First-principles data

We ran HISS on C on Si's site with added F near the interface of nitrided SiO2 on the polar faces of 4H-SiC (5.8 Å into the 4H-SiC from interface 1, the Si face, (0001), of 4H-SiC against nitrided SiO2) (remark: one site in one model; shallow levels aren't counted) and found that its stable charge with the Fermi level at the VBM of 4H-SiC is 1 e and its stable charge with the Fermi level at the CBM of 4H-SiC is -1 e.